Simulation summary

At the DFT (PBEsol) level, V<sub>Ga</sub><sup>0</sup> in Mg<sub>2</sub>InGa (#123) (32-atom cell) shows an average DOS within approximately ±0.4 eV of the Fermi level of 0.395 states/eV per atom.

At the DD-r2SCANH level, V<sub>Cd</sub><sup>0</sup> in CdAl<sub>2</sub>SnO<sub>6</sub> (#146) (40-atom cell) shows a calculated largest eigenvalue gap in the neighborhood of the Fermi level of 3.006 eV, a calculated gap between the highest occupied and lowest unoccupied levels of 0.783 eV, a total spin moment m<sub>s</sub> of the cell of 2 μB and a maximum site-projected spin moment of 0.461 μB.